Calculated properties

- GaCoNi2Se4 (space group Cm, monoclinic): r2SCAN largest atomic magnetic moment 2.20 μB, magnetic polarization J 0.00 T